First-principles data

1. trigonal NbW2Mo3C6 (space group No. 156), +4.5% uniaxial strain along [11-20]: WC D(E) averaged from about 0.4 eV below to about 0.4 eV above EF 0.293 states/eV per atom
2. Mg2PCl (space group P-6m2): GGA-PBEsol (remark: doubtful) hole conductivity effective mass (directional harmonic mean) 0.624 m₀
3. LaYCr2O6 (space group R3), at 5 GPa: GGA-PBE unit-cell edge length a 5.466 Å, c-axis length 13.05 Å, crystal density 6.310 g/cm³, mean nearest-neighbor separation 2.029 Å
4. C2Si3 (space group C2/m): GGA-PBEsol crystal density 3.080 g/cm³, mean nearest-neighbor separation 1.887 Å, unit-cell edge length a 5.423 Å, unit cell dimension b 3.130 Å, c-axis length 13.87 Å, cell angle beta (conventional cell) 97.36 deg
5. rhombohedral GeTe, +3% biaxial strain in the (0001) plane: WC (remark: without LO-TO splitting) ω_max(Γ) 102 cm-1; vs lab value: unstrained GeTe (rhombohedral, R3m): highest zone-centre phonon 122 cm⁻¹ (A1 mode, Raman)
6. WMoN2Br2 (space group P-6m2), at 20 GPa: PBE+D3(BJ) unit-cell edge length a 2.928 Å, c-axis length 10.26 Å, crystal density 10.19 g/cm³, mean nearest-neighbor separation 2.306 Å, smallest first-neighbour distance of nitrogen 2.051 Å, longest N–neighbour distance in the first coordination sphere 2.324 Å
7. monoclinic PbGeCO6 (space group No. 3), at 2.5 GPa: HSE calculated minimum vertical band gap 2.544 eV
8. Hf3Al3C5 (space group P63/mmc), +1% biaxial strain in the (0001) plane: GGA-PBEsol D(E) averaged from about 0.4 eV below to about 0.4 eV above EF 0.085 states/eV per atom, strain energy Es 3.702 meV/atom, average in-plane normal stress (+ tensile, − compressive) 4.980 GPa
9. CdI2, isolated sheet, +1.5% biaxial strain in its plane: PET-OMat-S (machine-learned potential) (remark: without LO-TO splitting) ω_max(Γ) 132 cm-1
10. trigonal In2GaAsSb2 (space group No. 156), at 4.5 GPa: PET-OMat-S+D3(BJ) (machine-learned potential) mean atomic volume 28 Å³ per atom
11. Ta4SSe7 (space group P3m1): PBE+D3(BJ) crystal density 8.724 g/cm³, mean nearest-neighbor separation 2.573 Å, unit-cell edge length a 3.410 Å, c-axis length 24.74 Å, average distance from the Ta site to its 6 nearest neighbors 2.580 Å
12. rhombohedral SrHfCO (space group No. 160), -2.4% biaxial strain in the (0001) plane, other dimensions held: HSE06@PBE calculated minimum vertical band gap 1.598 eV
13. tetragonal In6AlP5As2 (space group No. 107): r²SCAN calculated electronic band gap 0.0 eV
14. trigonal MgHg3Zn2S6 (space group No. 156), -1.5% uniaxial strain along [0001]: HSE06@PBE calculated electronic band gap 1.3 eV
15. trigonal ordered WSe0.5Te1.5 (space group No. 164): SevenNet-0+D3(BJ) (machine-learned potential) mean atomic volume 23 Å³ per atom
16. orthorhombic TiSi3O8 (space group No. 21): GLLB-SC (remark: doubtful) electron effective mass 5.14 m₀
17. monoclinic MnFe2 (space group No. 12), +1.5% biaxial strain in the (001) plane, other dimensions held: GGA-PBEsol total magnetic moment per atom 0.0 μ_B/atom
18. MoSSe (space group P3m1), +1.5% biaxial strain in the (0001) plane, other dimensions held: GFN1-xTB (tight binding) (remark: doubtful: it relaxed to a cell whose proportions differ from the given one's by over 8%) electron effective mass 0.80 m₀
19. orthorhombic V8Cr2O15F5 (space group No. 38): r²SCAN maximum site-projected spin moment 2.870 Bohr magnetons
20. orthorhombic ordered HfSn0.5Ge0.5O4 (space group No. 71), +2.4% uniaxial strain along [100]: HSE06@PBE calculated electronic band gap 3.7 eV
21. anatase-type SnO2 (space group No. 141): r²SCAN (remark: without LO-TO splitting) ω_max(Γ) 748 cm-1; vs lab value: SnO2 (rutile, P42/mnm): highest zone-centre phonon 776 cm⁻¹ (B2g Raman)
22. trigonal SnSi2 (space group No. 164): TPSS D(E) averaged from about 0.2 eV below to about 0.2 eV above EF 0.312 states/eV per atom
23. cubic Mo3Ag (space group No. 223): r²SCAN (remark: doubtful: it includes the strain energy of another functional's geometry) E_form 0.4 eV atom⁻¹
24. cubic K3ScCl6 (space group No. 225): B3LYP calculated electronic band gap 5.9 eV